{"formula": "Nb11Ru", "sg": "Immm", "xc": "r2SCAN meta-GGA", "Bader volume averaged over Nb sites [Å³]": 17.3, "Bader volume averaged over Ru sites [Å³]": 20.8}
{"formula": "BaLaMg2", "sg": "P4/mmm", "xc": "r2SCAN meta-GGA", "average volume per atom [Å³ per atom]": 36.5}